| compound | space group | theory | theoretical Eg [eV] |
|---|---|---|---|
| TlAgF4 | #65 | HSE | 1.44 |
| Y5Pt2Ge5 | #12 | r²SCAN | 0.00 |
| Na2AcScTe4 | #10 | r²SCAN+rVV10 | 1.37 |
| La3Pd3Zn8 | #71 | r²SCAN | 0.00 |
| CsNpPuO6 | #12 | r²SCAN+U | 1.45 |
| NaAg5Cl12 | P-1 | HSE | 0.65 |
| La6RhGe2S14 | #1 | HSE | 1.60 |
| K2LaCeO4 | #10 | HSE | 2.79 |
| K2ScPuTe4 | #10 | HSE | 1.68 |
| YIrPtSi2 | #129 | HSE | 0.00 |
| Na4CuAuAs2 | #12 | HSE | 1.08 |
| C7H6N2O3S2 | #15 | r²SCAN+rVV10 | 3.65 |
| NiRhF4 | #2 | HSE | 3.06 |
| CsLa3F10 | #225 | HSE | 8.89 |
| Rb2UBr6 | #225 | r²SCAN+U | 1.67 |
| La2Ag5Al5 | #47 | r²SCAN | 0.00 |
| Ba2YOsO6 | #225 | HSE | 1.90 |
| FeTi6N4 | Cmcm | r²SCAN | 0.00 |
| Rb2MnMoN4 | #5 | HSE | 0.20 |
| TlPu(SO4)2 | #12 | HSE | 3.73 |
| C10H12Br4CuN2 | C2/c | HSE | 2.20 |
| La2AgScSe5 | Cmc21 | HSE | 0.75 |
| CdInPS | R3m | HSE | 1.58 |
| TlAg(BF4)2 | R-3 | HSE | 5.83 |